SrZrSi$_{2}$O$_{7}$ in P2$_{1}$/c, #14 by r2SCAN → net magnetic moment μ 0.00 μB/atom
Hf$_{2}$Se$_{3}$ in Cc, #9 by PBEsol → intrinsic (phonon-limited) resistivity along the easy transport direction at 300 K 71.41 μΩ cm, resistivity anisotropy ρ$_{max}$/ρ$_{min}$ 7.03, ρ$_{ph}$(77 K) from Ziman's resistivity formula 22.25 μΩ cm, phonon-limited temperature coefficient of resistivity α (300 K) 0.343 % per K, electron mean free time in the Drude model at 300 K 4.5 fs, DFT-PBEsol intraband plasma frequency 3.26 eV